First-principles data

formula, space group, functional, mh* at 10° from [11̄0] [mₑ], m* of holes at 17° from the normal to (001) [mₑ]
C10H14Cl2N8O3, P-1, r2SCAN+rVV10, 4.3, 10